Sr3AlN3 (P63/m) by DFT-r2SCAN → vibrational free energy (50 K) 53 meV/atom, vibrational free energy (100 K) 51 meV/atom, vibrational free energy (200 K) 38 meV/atom, vibrational free energy (298 K) 16 meV/atom, vibrational free energy (600 K) -89 meV/atom, vibrational free energy (1000 K) -285 meV/atom